Formula; Symmetry; Functional; Computed VBM–CBM gap [eV]
V6N; P-31m; GGA-PBEsol; 0.00